r²SCAN gives W3ReO12 (space group Cm, monoclinic) a density of 6.998 g/cm³, a mean distance to the nearest neighbour of 1.823 Å, a lattice constant a of 10.72 Å, a lattice constant b of 10.72 Å, a lattice constant c of 3.839 Å and a β of the conventional cell of 90.05 °.
r2SCAN+rVV10 predicts that ordered WSe0.25Te1.75 (space group Pm, monoclinic) has a density of 9.365 g/cm³, a mean distance to the nearest neighbour of 2.679 Å, a lattice constant a of 6.084 Å, a lattice constant b of 3.514 Å, a lattice constant c of 14.16 Å and a β of the conventional cell of 90.04 °.
r²SCAN gives Hf4Pt3Co (space group Pm, monoclinic) a density of 15.71 g/cm³, a mean distance to the nearest neighbour of 2.682 Å, a lattice constant a of 5.357 Å, a lattice constant b of 4.215 Å, a lattice constant c of 6.689 Å and a β of the conventional cell of 108.1 °.
r²SCAN predicts that Ca2MgSi2S7 (space group P-42_1m, tetragonal) has a density of 2.267 g/cm³, a mean distance to the nearest neighbour of 2.246 Å, a lattice constant a of 9.601 Å, a lattice constant c of 6.119 Å and a mean distance from the S site to its first shell of neighbours of 2.124 Å.
GGA-PBEsol gives Au3GaSbBi (space group P2_1/m, monoclinic) a density of 12.71 g/cm³, a mean distance to the nearest neighbour of 2.690 Å, a lattice constant a of 7.096 Å, a lattice constant b of 4.150 Å, a lattice constant c of 8.898 Å and a β of the conventional cell of 98.55 °.
GGA-PBEsol predicts that CaGaIn (space group P6_3/mmc, hexagonal) has a density of 5.312 g/cm³, a mean distance to the nearest neighbour of 2.883 Å, a lattice constant a of 4.692 Å, a lattice constant c of 14.73 Å and a mean distance from the In site to its 3 nearest neighbours of 2.718 Å.
r²SCAN predicts that K2SnF6 (space group Fm-3m, cubic) has a density of 3.483 g/cm³, a mean distance to the nearest neighbour of 2.196 Å, a lattice constant a of 8.401 Å and a mean distance from the K site to its 12 nearest neighbours of 2.973 Å.
r²SCAN gives Mg7Ga (space group P-6m2) a density of 2.339 g/cm³, a mean distance to the nearest neighbour of 3.074 Å, a lattice constant a of 6.280 Å, a lattice constant c of 4.986 Å and a mean distance from the Ga site to its 12 nearest neighbours of 3.104 Å.